Simulation summary

At the RPBE//r2SCAN+rVV10 level, the reaction SiCl4(g) + H* → SiCl3* + HCl(g) (exchange with a surface group; the two bonds swap partners) at a surface Si atom on H-covered Si(110) (1.25 nm² cell) (remark: not checked against measurements) shows an activation energy with respect to the adsorbed reactant of 3.18 eV, an apparent barrier referenced to separated reactants of 3.34 eV, a reverse barrier from the adsorbed products of 2.14 eV and an overall energy barrier including desorption (largest rise from any state to a later one) of 3.34 eV. At the r2SCAN+rVV10 level, the reaction O-InMe2* + NH3 → O-InMe(NH2)* + CH4 (co-reactant's ligand exchange; following O-H* + InMe3 → O-InMe2* + CH4; the grafted In is bonded to one O and one OH of the surface) on α-cristobalite SiO2(101) with 4.9 single silanols per nm² (1.63 nm² cell) (remark: this method missed its lab check on barriers) shows an activation energy with respect to the adsorbed reactant of 1.04 eV, an apparent barrier referenced to separated reactants of 0.20 eV and a reverse barrier from the adsorbed products of 1.01 eV.